Simulation summary

crystal	space group	system	method	volume [Å³/atom]
trihafnium tetranitride (Hf3N4)	#220	+1.6% equibiaxial strain in (001)	DFT-PBEsol	15.2